Hf5FeS6 (P-31m) by AM05+SOC (remark: not the ground state; doubtful: it includes the strain energy of another functional's geometry) -> energy of mixing from HfS and FeS in the P63/mmc structure 54.83 meV/atom